Calculated properties

According to r2SCAN ΔSCF, a Ga atom (neighbours O at 1.81, 1.86 and 1.88 Å; H at 1.58 Å; nearest metal Ga at 3.17 Å; 1.58 Å from the defect) at an O vacancy holding one H (charge +1; as H on metal; the missing O was bonded to 1 In, 1 Ga and 1 Zn; nearest metals Ga at 1.8 Å, Zn at 2.1 Å, In at 2.4 Å, Zn at 3.0 Å and Ga at 3.5 Å) in amorphous InGaZnO4 (remark: not checked against measurements; a learned potential made the glass; includes a lasting rearrangement of the glass; without the cell's charged background, about 0.2 eV higher per unit of positive charge) has a Ga 2p core-level shift (CLS) from the mean Ga binding energy in the pristine film of 0.35 eV.